Computed values

[HISS] defect complex of an oxygen vacancy and an added hydrogen atom near the a-HfO2/a-SiO2 heterointerface, 1.5 Å into the amorphous SiO2 from interface 1 (remark: one site in one model; the defect moves or rebonds away from this site; includes a wider rearrangement of the stack; the same calculation in HSE06 missed its lab check): defect level (+1/-1) above EV of a-HfO2 = 4.76 eV
[HSE06] interstitial O near the interface of amorphous HfO2 on amorphous Al2O3, 0.9 Å into the amorphous Al2O3 from interface 2, bonded to 2 O at charge +2, bonded to 2 Al + 2 Hf at charge -2 (remark: one site in one model; a metastable level; the glass itself may hold the carrier; the defect moves or rebonds away from this site; not converged with the cell's size; its depth differs with its charge; this method missed its lab check): defect level (+1/0) above EV of a-HfO2 = 0.45 eV, (+1/0) charge transition level below the CBM of amorphous HfO2 = 5.10 eV, defect level (+1/0) above EV of a-Al2O3 = 0.25 eV, (+1/0) charge transition level below the CBM of amorphous Al2O3 = 5.19 eV